Computed values

| Crystal | Case | Theory | Remark | Result |
|---|---|---|---|---|
| bare (100) face of TiN | reaction Ru(acac)2(CO)2 → C12H13O6Ru* + H* (by C-H scission, with the H going to the surface's N; Ru(acac)2(CO)2 = bis(acetylacetonato)dicarbonylruthenium), 1.78 nm² supercell | rev-vdW-DF2//r2SCAN+rVV10 | r2SCAN+rVV10 missed its lab check on barriers | E$_{TS}$ relative to the separated reactants -1.53 eV |
| clean tungsten (110) surface | reaction MoCp2H2 → MoH(C5H5)2* + H* (MoCp2H2 = bis(cyclopentadienyl)dihydridomolybdenum) at a full inhibitor layer of bis(dimethylamino)dimethylsilane (bound by SiMe2(NMe2)2 → SiC4H12N* + C2H6N*; 1.3 per nm²), 1.48 nm² surface unit cell, gas-phase pressure of 10 Pa | transition-state theory on r2SCAN+rVV10 | not checked against measurements; from a constrained structure, not a true saddle; the inhibitors move aside, over an unknown barrier; the top may be a constrained point on the way into the layer; with estimated vibrations | log10 of the surface reaction rate constant relative to the adsorbed state, k in s⁻¹, T = 250 °C -5.3 |
| native copper oxide modeled as Cu$_2$O(100) with 5.6 bridging OH nm⁻² | reaction O-H* + hexyne → O-(hexyne·H)* (with one of the surface's O pulled off it and onto the C; hexyne = 3-hexyne), 1.43 nm² surface unit cell, gas-phase pressure of 10 Pa | transition-state theory on rev-vdW-DF2//r2SCAN+rVV10 | this method missed its lab check on sticking probabilities; a lower path may exist | activation energy for reaction out of the adsorbed state from the Arrhenius equation at 250 °C 1.28 eV; log10 of the surface reaction rate constant relative to the adsorbed state, k in s⁻¹, T = 250 °C -1.0; log10 k$_r$ (reverse reaction, k$_r$ in s⁻¹) at 250 °C -5.7; log10 of the reactive sticking coefficient at 250 °C -12.7 |
| clean molybdenum (110) surface | reaction MoO2Cl2 → MoOCl2* + O* at a full inhibitor layer of CF3C2H4SH (bound by CF3C2H4SH → C3H4SF3* + ½ H2; 5.9 per nm²), less one molecule per cell,, 1.54 nm² surface unit cell, gas-phase pressure of 10 Pa | transition-state theory on optB88-vdW//r2SCAN+rVV10 | not checked against measurements; from a constrained structure, not a true saddle; the inhibitors move aside, over an unknown barrier; the reference layer relaxed to a lower form; the top may be a constrained point on the way into the layer; with estimated vibrations | log10 of the surface reaction rate constant relative to the adsorbed state, k in s⁻¹, T = 400 °C 4.8 |
| β-Si3N4(0001) with 6.0 OH and 6.0 NH per nm², carrying the product of O-H* + Mo(NMe2)4 → O-Mo(NMe2)3* + HNMe2 | reaction Mo(NMe2)3* + H2 → MoH(NMe2)2* + HNMe2, 1.50 nm² surface unit cell, gas-phase pressure of 10 Pa | transition-state theory on HSE06-D3(BJ)//r2SCAN+rVV10 | not checked against measurements; a bond of the adsorbed molecule is much longer than in the gas; the precursor's own reaction is doubtful; the slab has a lower form | log₁₀ of the net reaction rate per surface site (s⁻¹) at 150 °C, side reactions ignored -11.7; log₁₀ of the net reaction rate per surface site (s⁻¹) at 250 °C, side reactions ignored -9.0; log₁₀ of the net reaction rate per surface site (s⁻¹) at 350 °C, side reactions ignored -7.2; log₁₀ of the net reaction rate per surface site (s⁻¹) at 450 °C, side reactions ignored -5.8 |
| α-cristobalite SiO2(101) with 4.9 Cl per nm² | reaction Cl* + Hf(NEtMe)4 → NEtMe* + HfCl(NEtMe)3 (Hf(NEtMe)4 = tetrakis(ethylmethylamido)hafnium), 1.63 nm² cell, gas at 10 Pa | transition-state theory on optB88-vdW//r2SCAN+rVV10 | r2SCAN+rVV10 missed its lab check on sticking probabilities; a lower path may exist | log₁₀ of the net reaction rate per surface site (s⁻¹) at 150 °C, side reactions ignored -5.2; log₁₀ of the net reaction rate per surface site (s⁻¹) at 250 °C, side reactions ignored -5.1; log₁₀ of the net reaction rate per surface site (s⁻¹) at 350 °C, side reactions ignored -5.0; log₁₀ of the net reaction rate per surface site (s⁻¹) at 450 °C, side reactions ignored -4.9 |
| bare C54-phase TiSi$_2$(001) | tetrakis(dimethylamido)hafnium adsorbed on a full inhibitor layer of (dimethylamino)trimethylsilane (bound by SiMe3(NMe2) → SiC3H9* + C2H6N*; 1.3 per nm²), less one molecule per cell,, 1.57 nm² supercell | r2SCAN+rVV10 | the slab has a lower form | height of the precursor's Hf relative to the undisturbed layer's topmost non-H atom -0.8 angstrom |
| amorphous HfO2 with 6.7 OH per nm² | (cyclopentadienyl)trimethoxohafnium adsorbed on a full inhibitor layer of butanethiol (bound by BuSH + OH* → C4H9S* + H2O; 3.3 per nm²), less one molecule per cell,, 1.19 nm² cell | r2SCAN+rVV10 | one patch of a glass that a learned potential made | shortest distance from the molecule's O to the surface's Hf 2.19 angstrom; shortest distance from the molecule's Hf to the surface's O 2.18 angstrom; height of the precursor's Hf relative to the undisturbed layer's topmost non-H atom -0.2 angstrom; net Bader charge of the adsorbed molecule -0.01 e |
| amorphous WO3 with 4.1 OH per nm² (a model of tungsten's native oxide) | HfCl4 adsorbed on a full inhibitor layer of butylphosphonic acid (bound by BuPO3H2 + OH* → PC4H10O3* + H2O; 1.4 per nm²), 1.46 nm² cell, gas at 10 Pa | transition-state theory on r2SCAN+rVV10 | not checked against measurements; one patch of a glass that a learned potential made; the adsorbed precursor has a lower state, perhaps behind a barrier; with estimated vibrations | log10(equilibrium coverage) of the molecularly adsorbed species at 250 °C, as a fraction of sites and with reactions neglected -2.3 |
| OH-terminated amorphous Al$_2$O$_3$ (7.2 OH nm⁻²) | reaction O-H* + WF6 → O-WF5* + HF at a full inhibitor layer of (dimethylamino)trimethylsilane (bound by SiMe3(NMe2) + H* → SiC3H9* + C2H7N; 2.7 per nm²), 1.11 nm² surface unit cell, gas-phase pressure of 10 Pa | transition-state theory on optB88-vdW//r2SCAN+rVV10 | not checked against measurements; one patch of a glass that a learned potential made; the slab has a lower form; with estimated vibrations | log10 of the surface reaction rate constant relative to the adsorbed state, k in s⁻¹, T = 400 °C -0.2 |
| hydroxylated hexagonal La2O3(0001), with 10.0 OH per nm² | reaction O-H* + MoCl5 → O-MoCl4* + HCl at a full inhibitor layer of aniline (bound by aniline + OH* → C6H6N* + H2O; 3.3 per nm²), less one molecule per cell,, 1.20 nm² cell | optB88-vdW//r2SCAN+rVV10 | not checked against measurements; from a constrained structure, not a true saddle; the slab has a lower form; the surface has many forms, and lower ones may exist; the true top may be higher | E$_{TS}$ relative to the separated reactants -1.85 eV; transition-state destabilization by the inhibitor (positive if raised), inhibited minus uninhibited surface at their respective best sites 1.63 eV |
| clean copper (111) surface | reaction Ru(chd)(CO)3 → Ru(CO)3* + chd* (Ru(chd)(CO)3 = tricarbonyl(1,3-cyclohexadiene)ruthenium) at a full inhibitor layer of acetylacetone (enol) (bound by Hacac → C5H7O2* + ½ H2; 2.7 per nm²), less one molecule per cell,, 1.48 nm² supercell | r2SCAN+rVV10 | the inhibitors move aside, over an unknown barrier | reacting Ru-C distance at the transition state, shortest of 4 3.02 angstrom; reacting ruthenium–carbon distance at the transition state, longest of 4 4.98 angstrom; TS bond length of the reacting Ru–Cu pair 2.52 angstrom; TS bond length of the reacting C–Cu pair 3.67 angstrom |
| bare Co(0001) versus amorphous SiO2 with 4.1 OH per nm² | initial uptake of (2,4-dimethylpentadienyl)(ethylcyclopentadienyl)ruthenium with no inhibitor, precursor at 10 Pa | transition-state theory on optB88-vdW//r2SCAN+rVV10 (no better than guessing on published processes) | r2SCAN+rVV10 missed its lab check on sticking probabilities; first steps on ideal surfaces, not a film's selectivity; one patch of a glass that a learned potential made; the slab has a lower form; this approach missed its lab check on selectivity; uptake on SiO2 is rough | log10(R_Co(0001)/R_SiO$_2$) for uptake at 250 °C 4.3; log10(R_Co(0001)/R_SiO$_2$) for uptake at 350 °C 3.2 |
| 2×1 reconstruction of Si(100) with one OH and one H coadsorbed on each dimer and OH at the same end of every dimer in a row | bis(cyclopentadienyl)ruthenium adsorbed, 1.18 nm² supercell | transition-state theory on optB88-vdW//r2SCAN+rVV10 | not checked against measurements | k$_B$ T² d ln k$_{des}$/dT for molecular desorption at 250 °C 0.82 eV; log10 of the rate coefficient for molecular desorption in s⁻¹ at 150 °C 6.8; log10 of the rate coefficient for molecular desorption in s⁻¹ at 250 °C 8.7; log10 of the rate coefficient for molecular desorption in s⁻¹ at 350 °C 9.9; log10 of the rate coefficient for molecular desorption in s⁻¹ at 450 °C 10.8 |
| clean ruthenium (10$\bar{1}$0) surface | reaction MoOCl4 → MoCl4* + O*, 0.92 nm² supercell | r2SCAN+rVV10 | r2SCAN+rVV10's magnetism here may be an artefact | net Bader charge of the reacting Mo atom at the TS 1.42 e; net Bader charge of the reacting O atom at the TS -0.94 e |
| bare (110) face of NiAl | reaction Ru(EtCp)2 → C14H17Ru* + H* (by C-H scission; Ru(EtCp)2 = bis(ethylcyclopentadienyl)ruthenium) at a full inhibitor layer of butanethiol (bound by BuSH → C4H9S* + ½ H2; 6.5 per nm²), 0.92 nm² surface unit cell, gas-phase pressure of 10 Pa | transition-state theory on optB88-vdW//r2SCAN+rVV10 | not checked against measurements; a surface atom is drawn up, over an unknown barrier; an inhibitor lifts off the surface, over an unknown barrier; from a constrained structure, not a true saddle; includes a rearrangement of the surface; its electronic state is in doubt; with estimated vibrations | log10 of the reactive sticking coefficient at 250 °C -25.1 |
| OH-terminated amorphous InGaZnO$_4$ (6.9 OH nm⁻²) | reaction O-H* + MoOCl4 → O-MoOCl3* + HCl, 1.16 nm² supercell | r2SCAN+rVV10 | not checked against measurements; one patch of a glass that a learned potential made; other bonds change too; the slab has a lower form | reaction energy between isolated reactants and isolated products -1.57 eV |
| amorphous MoO3 with 4.1 OH per nm² (a model of molybdenum's native oxide), carrying the product of Ru(PhEt)(Et-chd) → Ru(PhEt)* + Et-chd | reaction Ru(PhEt)* + H2 → RuH(PhEt)* + H* (with that H on an atom that held the fragment), 1.46 nm² supercell | optB88-vdW//r2SCAN+rVV10 | not checked against measurements; a lower path may exist; from a constrained structure, not a true saddle; one patch of a glass that a learned potential made; the precursor's own reaction is doubtful | E$_{TS}$ relative to the separated reactants 0.92 eV |
| disordered RuO2 layer on Ru(0001), with 3.8 OH per nm² (a model of ruthenium's native oxide), carrying the product of O-H* + RuO4 → O-RuO3(OH)* | H2 adsorbed, 1.57 nm² supercell | RPBE//r2SCAN+rVV10 | not checked against measurements; its electronic state is in doubt; one patch of a glass that a learned potential made; the reference surface relaxed to a lower form | adsorption energy for molecular (undissociated) adsorption, negative if favourable 0.39 eV |